Q: What does DFT-r2SCAN give for Sr₁₀N₄SeS₃ in P1 (biaxially strained by -1% in the (010) plane)?
A: The volume is 25 Å³ per atom.

Task: estimate the PET-OMat-S (machine-learned potential) result for SrAuCu₄ in P6̄m2.
Answer: lowest optical phonon at the zone centre (negative if imaginary) 64.72 cm⁻¹